formula  symmetry  system  theory  remark  result
CaAl4O7  C2/c  holes  r2SCAN + SOC  The holes are so heavy that they may hop rather than move in bands, which the calculation assumes  Seebeck coefficient (1e+18 cm⁻³ doping, 300 K) 754 μV/K; Seebeck coefficient (1e+19 cm⁻³ doping, 300 K) 556 μV/K; Seebeck coefficient (1e+20 cm⁻³ doping, 300 K) 359 μV/K; Seebeck coefficient (1e+21 cm⁻³ doping, 300 K) 171 μV/K
BaCaZnSb2  Cmc21  valence-band holes  HSE06 + SOC  -  Seebeck coefficient (1e+18 cm⁻³ doping, 300 K) 358 μV/K; Seebeck coefficient (1e+19 cm⁻³ doping, 300 K) 173 μV/K; Seebeck coefficient (1e+20 cm⁻³ doping, 300 K) 70 μV/K
Na3AgS2  Ibam  valence-band holes  r2SCAN + SOC  -  Seebeck coefficient (1e+18 cm⁻³ doping, 300 K) 636 μV/K; Seebeck coefficient (1e+19 cm⁻³ doping, 300 K) 439 μV/K; Seebeck coefficient (1e+20 cm⁻³ doping, 300 K) 248 μV/K; Seebeck coefficient (1e+21 cm⁻³ doping, 300 K) 94 μV/K
Ba2P7Br  P21/m  n-type conduction  r2SCAN + SOC  -  Seebeck coefficient (1e+18 cm⁻³ doping, 300 K) -521 μV/K; Seebeck coefficient (1e+19 cm⁻³ doping, 300 K) -326 μV/K; Seebeck coefficient (1e+20 cm⁻³ doping, 300 K) -150 μV/K; Seebeck coefficient (1e+21 cm⁻³ doping, 300 K) -56 μV/K
barium hexafluorogermanate (BaGeF6)  R-3m  valence-band holes  HSE06 + SOC  -  Seebeck coefficient (1e+18 cm⁻³ doping, 300 K) 659 μV/K; Seebeck coefficient (1e+19 cm⁻³ doping, 300 K) 461 μV/K; Seebeck coefficient (1e+20 cm⁻³ doping, 300 K) 267 μV/K; Seebeck coefficient (1e+21 cm⁻³ doping, 300 K) 101 μV/K
ZnInAlSe4  I-4  n-type conduction  HSE06 + SOC  -  Seebeck coefficient (1e+18 cm⁻³ doping, 300 K) -284 μV/K; Seebeck coefficient (1e+19 cm⁻³ doping, 300 K) -115 μV/K; Seebeck coefficient (1e+20 cm⁻³ doping, 300 K) -31 μV/K
YBi2O4Cl  P4/mmm  n-type conduction  HSE06 + SOC  -  Seebeck coefficient (1e+18 cm⁻³ doping, 300 K) -347 μV/K; Seebeck coefficient (1e+19 cm⁻³ doping, 300 K) -164 μV/K; Seebeck coefficient (1e+20 cm⁻³ doping, 300 K) -47 μV/K
K2CuTaSe4  Fddd  electrons  HSE06 + SOC  -  Seebeck coefficient (1e+18 cm⁻³ doping, 300 K) -666 μV/K; Seebeck coefficient (1e+19 cm⁻³ doping, 300 K) -468 μV/K; Seebeck coefficient (1e+20 cm⁻³ doping, 300 K) -271 μV/K; Seebeck coefficient (1e+21 cm⁻³ doping, 300 K) -88 μV/K
AgZnInF6  P-31c  valence-band holes  r2SCAN + SOC  The holes are so heavy that they may hop rather than move in bands, which the calculation assumes  Seebeck coefficient (1e+18 cm⁻³ doping, 300 K) 799 μV/K; Seebeck coefficient (1e+19 cm⁻³ doping, 300 K) 601 μV/K; Seebeck coefficient (1e+20 cm⁻³ doping, 300 K) 402 μV/K; Seebeck coefficient (1e+21 cm⁻³ doping, 300 K) 203 μV/K
InGeO3  P-31m  valence-band holes  r2SCAN + SOC  -  Seebeck coefficient (1e+18 cm⁻³ doping, 300 K) 572 μV/K; Seebeck coefficient (1e+19 cm⁻³ doping, 300 K) 375 μV/K; Seebeck coefficient (1e+20 cm⁻³ doping, 300 K) 190 μV/K; Seebeck coefficient (1e+21 cm⁻³ doping, 300 K) 71 μV/K
AgP2  P21/c  electrons  HSE06 + SOC  -  Seebeck coefficient (1e+18 cm⁻³ doping, 300 K) -436 μV/K; Seebeck coefficient (1e+19 cm⁻³ doping, 300 K) -244 μV/K; Seebeck coefficient (1e+20 cm⁻³ doping, 300 K) -96 μV/K; Seebeck coefficient (1e+21 cm⁻³ doping, 300 K) -59 μV/K
Tl2TiF6  P-3m1  electrons  r2SCAN + SOC  The electrons are so heavy that they may hop rather than move in bands, which the calculation assumes  Seebeck coefficient (1e+18 cm⁻³ doping, 300 K) -852 μV/K; Seebeck coefficient (1e+19 cm⁻³ doping, 300 K) -654 μV/K; Seebeck coefficient (1e+20 cm⁻³ doping, 300 K) -456 μV/K; Seebeck coefficient (1e+21 cm⁻³ doping, 300 K) -263 μV/K